CoRhPd2As2 (cobalt rhodium palladium arsenide) (No. 115) / HSE06 / computed band gap 0.00 eV
LaPt2O4 (lanthanum platinum oxide) (No. 88) / HSE06 / computed band gap 0.00 eV
NbNiSb (niobium nickel antimonide) (No. 62) / HSE06 / computed band gap 0.00 eV
C14H15ClN2O2S (No. 2) / HSE06 / computed band gap 3.78 eV
LiAg2ScF6 (lithium silver scandium fluoride) (No. 14) / HSE06 / computed band gap 4.46 eV
Tl4Mg3MnF12 (thallium magnesium manganese fluoride) (No. 229) / HSE06 / computed band gap 4.94 eV
CsNpF6 (R-3) / r2SCAN / computed band gap 1.30 eV
Ba2MnPd3Sb4 (barium manganese palladium antimonide) (No. 115) / HSE06 / computed band gap 0.00 eV
Pa-Co-Ni compound PaCo2Ni (No. 123) / r2SCAN / computed band gap 0.00 eV
Sb2TeSe2 (No. 160) / HSE06 / computed band gap 0.64 eV
Ni-Pd compound NiPd5 (No. 155) / HSE06 / computed band gap 0.00 eV
RbBiMnI6 (rubidium bismuth manganese iodide) (No. 149) / HSE06 / computed band gap 3.45 eV
ordered NaBr0.2Cl0.8 (No. 166) / HSE06 / computed band gap 5.53 eV
BaCoGe (C2/m) / r2SCAN / computed band gap 0.00 eV
Rb2Ti3O7 (rubidium titanium oxide) (No. 11) / HSE06 / computed band gap 4.68 eV
CsPr(SeO4)2 (P-3) / HSE06 (remark: 4f levels left out) / computed band gap 6.18 eV
Sr2As2O7 (C2/m) / HSE06 / computed band gap 5.54 eV
SrPd4SbAs2 (No. 123) / r2SCAN / computed band gap 0.00 eV
Na2MnGeCl6 (No. 146) / r2SCAN+U / computed band gap 3.63 eV
LaMgAuSn (F-43m) / HSE06 / computed band gap 0.00 eV
Sc2MnGe2 (scandium manganese germanide) (No. 127) / r2SCAN / computed band gap 0.00 eV
BaEr2ZnO5 (Pnma) / HSE06 (remark: 4f levels left out) / computed band gap 4.70 eV
WCr2Si6 (C222) / HSE06 / computed band gap 1.14 eV
KCe2Br7 (potassium cerium bromide) (No. 65) / HSE06 / computed band gap 4.23 eV